DFT results

Interstitial Rh in NbB2 (P6/mmm) was studied in DFT-r2SCAN (remark: not checked against measurements; the ideal crystal is unstable in this method; it pushes an atom of B off its site), where its heat of solution of Rh from bulk rhodium equals 5.87 eV.
Within HSE06 on r2SCAN geometries, a Zn atom (bonded to 4 O at 1.92 to 2.11 Å) in amorphous In-Zn oxide (In:Zn = 1:3) (defect-free, quenched sample 5) (remark: such values missed their lab check; a learned potential made the glass) is found to have a C_Q(⁶⁷Zn) of 24.4 MHz.
An O atom (bonded to 4 Zn; 3.19 Å from the defect) at interstitial H (charge -1; as H on metal; nearest metals Zn at 1.5 Å, Zn at 2.0 Å, Zn at 2.7 Å, Zn at 2.8 Å and Zn at 3.0 Å) in a-GaZnO (Ga:Zn = 1:5) was studied in LAK on r2SCAN geometries (remark: such values missed their lab check; a learned potential made the glass; usually not the lowest form at this charge), where its ¹⁷O C_Q equals 2.34 MHz.
Within LAK on r2SCAN+rVV10 geometries, 2H-MoTe2 (P63/mmc) doped on the Te site to F/(F + Te) = 6.25% (1.6×10²¹ cm⁻³) (bulk, supercell with neutral dopants, fixed undoped r2SCAN+rVV10 lattice, Wyckoff site symmetry 3m, spin-orbit coupling omitted) (remark: not checked against measurements; another form is close in energy, and other methods may prefer it) is found to have a shift ΔE of the lowest CBM-derived majority-spin level upon doping of -1.308 eV, a percentage spectral weight in the lowest-lying majority-spin level of the split conduction band bottom of 11 %, an energy change from undoped to doped crystal for the second-lowest majority-spin sublevel of the conduction band minimum of 0.158 eV, a w_2 of the split conduction band minimum (majority spin) of 51 %, a doping-induced shift of the third-lowest level into which the conduction band edge splits, majority spin of 0.417 eV and a majority-spin weight of the third-lowest level split from the CBM of 13 %.
Al-site Co in wurtzite aluminium nitride (#186) (charge 0, spin 2, about Cs symmetry, nucleus: N with 3 Al at 1.88 Å and 1 Co at 1.96 Å, 1.96 Å from the atom with the most spin) was studied in DD-PBE0 on HSE06 geometries, where its isotropic part of the nitrogen-14 hyperfine tensor equals 5.91 MHz, its ¹⁴N anisotropic hyperfine constant b (A∥ = a + 2b) equals 1.57 MHz, its quadrupolar coupling constant C_Q for nitrogen-14 equals 0.77 MHz and its net spin within the atom's Voronoi cell equals 0.187 electrons.
Within r2SCAN ΔSCF on r2SCAN+rVV10 geometries, a surface Ta atom (bonded to 5 N, and to N of the adsorbate; level with the adsorbate-free surface's top heavy atom) beside adsorbed atomic N on adsorbate-free cubic-phase TaN(100) with structural distortion (adsorbed at an areal density of 0.65/nm²) (remark: its lab check passed, but had no case like this; the thin slab distorts; the surface is metastable, as it has a lower form; the slab is probably too thin, so it may be 0.4 eV off; a bond of the surface opens) is found to have a tantalum 4f7/2 core-electron binding energy shift (ΔCEBE) from the same level in the substrate of -0.89 eV, a Ta 4f7/2 XPS shift due to initial-state effects, measured from the substrate's own peak of -1.74 eV and a final-state (screening) contribution to the Ta 4f7/2 binding energy shift from the substrate line of 0.85 eV.
Within optB88-vdW//rev-vdW-DF2, the reaction Zn(C2H5)2* → Zn(C2H5)* + C2H5* on Ir(111) precovered with 4.8 C2H5 per nm² (1.03 nm² cell) (remark: the same calculation in rev-vdW-DF2 missed its lab check on clean surfaces' barriers; it may split as it lands) is found to have a forward barrier E_a,fwd, referenced to the adsorbed reactant of 0.08 eV.
Within DFT-r2SCAN, interstitial H near the interface of Si3N4 on Si(111) (0.3 Å into the Si from interface 1, bonded to 1 N at charge +1, bonded to 1 Si at charge -1) (remark: one site in one model; shallow levels aren't counted; its depth differs with its charge) is found to have a thermodynamically stable charge state across the entire band gap of Si of 1 e.
Y-site Al next to Y-site Al in cubic yttrium sesquioxide (#206) (charge +1, spin 1/2, on the Y site with 6 O at a mean 2.28 Å and the Y site with 6 O at a mean 2.28 Å, about C1 symmetry, nucleus: O with 1 Al at 1.85 Å and 3 Y at 2.34 to 2.38 Å, 2.48 Å from the atom with the most spin) was studied in DD-PBE0 on HSE06 geometries (remark: a lower, rearranged state exists), where its Fermi contact hyperfine coupling a_iso of ¹⁷O equals -25.0 MHz, its ¹⁷O anisotropic hfi parameter (A∥ − a)/2 equals -16.2 MHz, its nuclear quadrupole coupling constant of ¹⁷O equals -1.44 MHz and its net spin within the atom's Voronoi cell equals 0.092 electrons.
Within r2SCAN+rVV10, an unsupported (010) nanosheet comprising 5 cationic layers of m-Hf0.5Zr0.5O2 (P21/c) (interleaved Hf and Zr atomic planes, adsorbate-free) (remark: not checked against measurements; the k-mesh can miss a band edge) is found to have an ionization energy averaged over both surfaces of 8.11 eV and a mean electron affinity of the two faces of 4.41 eV.
Within RPBE on r2SCAN geometries, Na diffusion by exchange with a vacancy in cubic intermetallic IrAl (#221) (Ir-site substitutional–vacancy pair, vacancy also on the Ir site) (remark: the same calculation in r2SCAN missed its lab check; an upper bound) is found to have a Q at fixed vacancy concentration of 4.46 eV.
Within r2SCAN+rVV10, substitutional Te on the S site of freestanding single-layer Janus MoSSe (2H phase) (remark: not checked against measurements) is found to have a formation energy of the neutral defect relative to solid Te and α-S of 0.98 eV.
The band of the rock of SiH3 bonded to Si (2 modes per cell) at the reacting site after the step Si2H6(g) → Si2H5* + H* (at two bonded surface atoms (bare Si and bare Ge)) on otherwise H-terminated Si(110) (in-plane cell area of 1.3 nm²) was studied in r2SCAN+rVV10 (remark: the product may have lower forms), where its assigned motion's contribution to the vibrational band equals 67 %.
Within DFT-r2SCAN, Si3Ge (P-4m2) with Ga on 1.56% of the Ge sites (1.9×10²⁰ cm⁻³) (ordered alloy, periodic array of neutral dopants, at the undoped r2SCAN lattice, no spin-orbit coupling) (remark: not checked against measurements) is found to have an energy of the electron valley a fraction 0.33 from Γ toward Z, referenced to the CBM, undoped host of 0.189 eV and a doping-induced change in the energy of the electron valley at 0.33 along the Γ→Z line above the conduction band edge of -0.003 eV.
Within DFT-HSE06, Ti-site Ru in rutile titanium(IV) oxide (charge -1, spin 1/2, about D2h symmetry, nucleus: Ti with 6 O at 1.94 to 2.01 Å, 3.57 Å from the atom with the most spin, mean of 4 alike) is found to have a net spin within the atom's Voronoi cell of 0.007 electrons and a N_d↑ − N_d↓ in the atom's PAW sphere of 0.007 electrons.
H at an interstitial site next to Si-site Al in tetragonal hafnium(IV) silicate (#141) (charge +1, spin 1/2, about C1 symmetry, nucleus: O with 1 Si at 1.63 Å and 2 Hf at 2.11 to 2.31 Å, 2.83 Å from the atom with the most spin) was studied in r2SCAN on HSE06 geometries (remark: the sign means little, as η is near 1), where its nuclear quadrupole coupling constant of ¹⁷O equals 2.62 MHz.